DFT results

Task: estimate the PBE0-D3(BJ)/SMD//B3LYP-D4 with no outer waters result for the aqueous conversion of [Fe(C2H6O2)(H2O)4]³⁺ (octahedral, sextet, ligand bound by 2 alcohol OH, protonated at coordinated alcohol O ×2) to [Fe(C2H6O2)(H2O)6]³⁺ (pentagonal bipyramidal, sextet, ligand bound by 1 alcohol OH, protonated at alcohol O and coordinated alcohol O) (balanced by liquid water; ligand, in any protonation state: ethylene glycol) (remark: not checked against measurements).
Answer: standard Gibbs energy change at 25 °C 33.7 kJ/mol